At the r2SCAN meta-GGA level, NaAmO2 (#141) shows a magnitude of the Am spin magnetic moment with spin-orbit coupling of 5.26 μ_B and a net μ_spin (SOC) of 5.84 μB per formula unit.